Within r2SCAN+rVV10, tetragonal BiIn2S4 [P4/nnc, no. 126] (temperature: 600 K) is found to have a cubic anharmonicity of the forces at classical thermal amplitudes as a percentage of the harmonic term of 27, a 100 × τ_4ph⁻¹/τ_total⁻¹ for heat-carrying modes of 19 and a coherence contribution to lattice thermal conductivity in percent of 21.

CrPS4 [P-1] (at 300 K) was studied in r2SCAN+rVV10, where its cubic anharmonicity of the forces at classical thermal amplitudes as a percentage of the harmonic term equals 16, its 100 × τ_4ph⁻¹/τ_total⁻¹ for heat-carrying modes equals 10 and its coherence contribution to lattice thermal conductivity in percent equals 1.

trigonal SrVTeO6 [P-31c, no. 163] (temperature: 600 K) was studied in r²SCAN, where its cubic anharmonicity of the forces at classical thermal amplitudes as a percentage of the harmonic term equals 21, its 100 × τ_4ph⁻¹/τ_total⁻¹ for heat-carrying modes equals 8 and its coherence contribution to lattice thermal conductivity in percent equals 27.

Within r2SCAN+rVV10, monoclinic Sr2AlGeP [P2_1/m, no. 11] (temperature: 300 K) is found to have a cubic anharmonicity of the forces at classical thermal amplitudes as a percentage of the harmonic term of 19, a 100 × τ_4ph⁻¹/τ_total⁻¹ for heat-carrying modes of 9 and a coherence contribution to lattice thermal conductivity in percent of 4.